Computed values

* HfZrO4 (hafnium zirconium oxide) in #7, Cr at the Hf position (Cr_Hf), ordered alloy, lowest-energy configuration for each charge state: hybrid DFT (HSE06) (remark: the supercell may bias an open shell's anisotropy; not checked against measurements) lowest principal elastic dipole moment at charge -2 and EF = Ev (positive sign: defect expands the lattice) -0.2 eV, elastic dipole tensor, middle principal component, q = -2, EF at VBM, positive if the defect expands the lattice 3.9 eV, maximum principal elastic dipole, charge -2, EF − E_VBM = 0 (positive for expansion) 9.7 eV
* O2 as a molecular interstitial in a low-density model of amorphous InGaZnO4 at 5.53 g/cm³, site by a void, relaxed structure for q = 0: triplet O2, r(O–Zn) = 2.28 Å at one end, no O–metal bond at the other: HISS (remark: a learned potential made the glass; not checked against measurements, and a related check on crystals missed; one site in one model) (0/2-) transition level below the conduction band 0.88 eV, (0/1-) acceptor level below the conduction band 1.31 eV, (1-/2-) double acceptor level below the conduction band 0.45 eV
* 8-formula-unit anatase TiO2 cell containing 1 substitutional In_Ti and 1 interstitial Li_i, lowest-energy arrangement identified, unstressed, Cm, a ≤ b in the ideal anatase setting: DFT (PBEsol) (remark: not checked against measurements; includes local shifts around the defects) mean Ti polar displacement along the a axis 0.016 Å, average b-axis polar displacement of titanium atoms 0.000 Å, average polar shift of Ti in the c direction 0.009 Å
* surface reaction SiCl3_ads → SiCl2_ads + Cl_ads on single-crystal W(110): RPBE//rev-vdW-DF2 (remark: not checked against measurements) surface reaction energy ΔE, each adsorbate in its own cell -0.55 eV
* Fd-3m Ge_(1−x)As_x with x = 0.463% (2.0×10²⁰ substitutional As atoms per cm³), neutral dopants in a periodic supercell, undoped r2SCAN lattice parameters, without SOC, CBM taken at L: DFT (r2SCAN) (remark: the same calculation in HSE06 missed its lab check; the sampled k-points may miss some valleys) Fermi level position above the VBM 0.632 eV, increase in the optical absorption threshold energy 0.273 eV, optical effective mass of electrons m*_opt 0.139 m₀, bare plasma frequency ωp 1.42 eV
* amorphous oxide with a metal composition of In:Ga:Zn = 5:1:3, O atom (bonded to 3 In and 1 Zn; 2.94 Å from the defect) at an O vacancy holding two H (charge +2; as one H on metal and a hydroxyl; the missing O was bonded to 2 In and 1 Zn; nearest metals In at 2.0 Å, In at 2.1 Å, Zn at 2.3 Å, In at 3.2 Å and Zn at 3.3 Å): LAK on r2SCAN geometries (remark: such values missed their lab check; a learned potential made the glass) nuclear quadrupole coupling constant C_Q of ¹⁷O 1.79 MHz
* amorphous oxide with a metal composition of In:Ga:Zn = 1:3:2, O atom (bonded to 2 In, 1 Ga and 1 Zn; 3.91 Å from the defect) at an O vacancy (charge +2; the missing O was bonded to 1 In and 2 Ga; nearest metals Ga at 2.2 Å, In at 2.6 Å, Ga at 3.0 Å, Zn at 3.4 Å and In at 3.5 Å): DFT (r2SCAN) (remark: such values missed their lab check; a learned potential made the glass; includes a lasting rearrangement of the glass) nuclear quadrupole coupling constant C_Q of ¹⁷O -2.82 MHz, asymmetry parameter of the nuclear quadrupole interaction 0.32
* m-ZrO2(-111)-supported Ru_6 cluster (bare support), lowest-lying isomer found, unreacted with the support: DFT (PBEsol) (remark: the same calculation in r2SCAN+rVV10 missed its lab check) formation energy per atom relative to the bulk metal 2.39 eV, cohesive energy per atom of the adsorbed cluster, including its bonding to the surface, vs. free atoms (positive = bound) 5.38 eV, ΔE of fission into supported clusters of size 4 and 2 4.14 eV, ΔE of fission into supported clusters of size 3 and 3 4.41 eV
* Si–N bond rupture upon HF attack on the silicon nitride model compound Si(NH2)F2-NHSiH3 in aqueous media, 3 added explicit waters, c(etchant) = 1 mol/L, associative path instead of the lowest path located: ωB97M-V/C-PCM//B3LYP-D4 (remark: this method missed its lab check; ωB97M-V's Si-N barriers are far below those from measured etch rates) Gibbs free energy of activation ΔG‡ at 25 °C for the greatest climb from the reactants or any previously reached minimum 41.6 kJ/mol
* gas-phase silylation reaction RhCl(PF3)2 + SiH2Cl2 → Rh(SiHCl2)(PF3)2 + HCl: ωB97M-V//ωB97X-D3(BJ) (remark: not checked against measurements) 298 K enthalpy of the transition structure for elementary step 1 of 2 on the singlet PES relative to infinitely separated reactants -87.0 kJ/mol
* gaseous In(SiH3)⁻, doublet, anion of: (silyl)indium: ωB97X-D3(BJ) zero-point energy 0.601 eV, lowest normal-mode frequency (harmonic) 216 cm⁻¹, highest ν_harm 2052 cm⁻¹
* a Si dangling bond (backed by one Ge, one O and one Si) near the interface of HfO2/SiO2 on Si0.75Ge0.25(001) strained to Si, 0.6 Å into the Si0.75Ge0.25 from interface 1, the upper (001) face of Si0.75Ge0.25 against SiO2: hybrid DFT (HSE06) (remark: one site in one model; one charge is only metastable; this method failed its lab check on Si and SiC) trap energy ET − EV for the 0/-1 transition, with respect to the Si0.75Ge0.25 valence band 1.13 eV